DFT results

Crystal & Symmetry & System & Method & Result \\
\hline
MnTlCs$_{2}$Cl$_{6}$ (110) & #225 & d$_{slab}$ = 7.5 Å & r²SCAN & surface energy 0.19 J m-2 \\
AlInBP$_{3}$ (110) & #31 & d$_{slab}$ = 10.5 Å & HSE & EA 4.12 eV \\